Task: estimate the r2SCAN result for tetragonal V4W (I4/m).
Answer: mean atomic volume 13.8 Å3/atom

Task: estimate the LDA result for hexagonal lead(II) oxide (P63/mmc).
Answer: frequency of the lowest Γ-point optical mode (negative values denote imaginary frequencies) -141.2 cm-1

Q: What does HISS give for TiS (P63/mmc) (-2.4% biaxial strain in the (10-10) plane)?
A: The frequency of the lowest Γ-point optical mode (negative values denote imaginary frequencies) is 272.2 cm-1.

Q: What does OFR2 give for tetragonal C6MoTa2V3 (P4mm)?
A: The DOS within ~0.4 eV of EF is 0.497 states/eV per atom.

Q: What does MS2 give for tetragonal Nb2Si2Ta (P4/mbm)?
A: The DOS within ~0.4 eV of EF is 0.524 states/eV per atom.

Q: What does r2SCAN give for orthorhombic Cs2I2KNaO (Immm) (-2.4% isotropic strain within the (001) plane)?
A: The calculated E_gap is 2.09 eV.

Q: What does SOGGA give for orthorhombic HfMgNiPd (Cmm2)?
A: The mean atomic volume is 16.0 Å3/atom.

Q: What does PBEsol give for tetragonal AlAs3Ga2 (I-4m2) (pressurized to 1.5 GPa) (remark: doubtful: two programs disagree under PBEsol)?
A: The κL,c(300 K) is 26.27 W/(m·K).

Q: What does PBEsol give for rhombohedral ordered Mg0.8Zn0.2Se (R-3m)?
A: The mean atomic volume is 19.8 Å3/atom.

Q: What does HSE06 give for open-framework silicon (Si24)?
A: The calculated E_gap is 1.04 eV.
In experiments on Si (Cmcm), the band gap is 1.35 eV (Si24, quasi-direct).

Task: estimate the r2SCAN+SOC result for monoclinic Hg5Ir2 (C2/m).
Answer: ΔEf 0.22 eV atom⁻¹

Q: What does r2SCAN give for monoclinic O12Si2Y5 (C2/m)?
A: The DOS within ~0.4 eV of EF is 0.520 states/eV per atom.

Task: estimate the MACE-MPA-0 (machine-learned potential) result for FeCo4Zn3 (P4/mmm).
Answer: mean atomic volume 12.0 Å3/atom

Task: estimate the PET-OMat-S (machine-learned potential) result for orthorhombic AsKNa2 (Pmmn).
Answer: ΔEf -0.38 eV atom⁻¹

Q: What does PBEsol give for YPdSn (P-62m)?
A: The DOS within ~0.2 eV of EF is 0.358 states/eV per atom, the G_Hill is 46.04 GPa, the E_Hill is 120.7 GPa, the elastic tensor component C11 is 170.2 GPa, the elastic tensor component C12 is 62.90 GPa and the elastic tensor component C13 is 91.35 GPa.

Q: What does HSE06 give for tetragonal B2NP (P-4m2) ((110) in-plane biaxial strain of +3%, no out-of-plane cell relaxation)?
A: The calculated E_gap is 2.00 eV.